Simulation summary

trigonal VTaC (space group #156)
functional: MACE-MPA-0 (machine-learned potential)
single-crystal elastic constant C44: 77.58 GPa

ScAl2InO6 (space group R3)
functional: MACE-MPA-0+D3(BJ) (machine-learned potential)
single-crystal elastic constant C44: 88.71 GPa
highest Gamma-point phonon wavenumber of the calculated cell: 681.5 1/cm
excess enthalpy over a mechanical mixture of R3 ScAl3O6 and R3 ScIn3O6: 53.23 meV per atom
Poisson's ratio νH in the Hill approximation: 0.294
polycrystalline longitudinal elastic wave velocity vl: 8.074 km/s
shear sound speed (polycrystalline): 4.361 km/s

tetragonal LuSiGeNbO8 (space group #119)
functional: SevenNet-l3i5 (machine-learned potential)
single-crystal elastic constant C44: 81.17 GPa
highest Gamma-point phonon wavenumber of the calculated cell: 987.1 1/cm
excess enthalpy over a mechanical mixture of I-4m2 LuSi2NbO8 and I-4m2 LuGe2NbO8: -1.049 meV per atom
Poisson's ratio νH in the Hill approximation: 0.316
polycrystalline longitudinal elastic wave velocity vl: 7.321 km/s
shear sound speed (polycrystalline): 3.796 km/s

rhombohedral Cu3Mg (space group #166)
functional: EAM (force field)
single-crystal elastic constant C44: 23.26 GPa
Poisson's ratio νH in the Hill approximation: 0.383
polycrystalline longitudinal elastic wave velocity vl: 4.501 km/s
shear sound speed (polycrystalline): 1.960 km/s
Debye temperature from elastic constants: 268.0 K

TaMoN2 (space group P-3m1)
functional: PET-OMat-S (machine-learned potential)
single-crystal elastic constant C44: 269.0 GPa
Poisson's ratio νH in the Hill approximation: 0.250
polycrystalline longitudinal elastic wave velocity vl: 7.129 km/s
shear sound speed (polycrystalline): 4.118 km/s
Debye temperature from elastic constants: 622.2 K

rhombohedral InSbSe3 (space group #160)
functional: PET-OMAD-S+D3(BJ) (machine-learned potential)
single-crystal elastic constant C44: 21.55 GPa

tetragonal Al4NiPtCo2 (space group #123)
functional: PET-OMat-S (machine-learned potential)
single-crystal elastic constant C44: 107.8 GPa

rhombohedral Ni4Pd (space group #166)
functional: MEAM (force field)
single-crystal elastic constant C44: 68.15 GPa
Poisson's ratio νH in the Hill approximation: 0.316
polycrystalline longitudinal elastic wave velocity vl: 5.541 km/s
shear sound speed (polycrystalline): 2.873 km/s
Debye temperature from elastic constants: 419.2 K